DFT results

We ran rev-vdW-DF2 on N migration toward the surface in the Si/Ti-terminated C54-TiSi<sub>2</sub>(131) slab (axes a < b < c, the most weakly bound atom of an adsorbed layer of 5.4 N atoms/nm² (4 per cell), with the others left on the surface, from its most stable site up to 2.15 Å deep to that on the surface) (remark: not checked against measurements; metastable, as a structure with a displaced host atom lies lower; a lower route may have been missed; not the effective barrier, as the route passes a lower minimum that would trap the atom) and found that its saddle-point energy relative to the initial site, ZPE not included is 0.09 eV.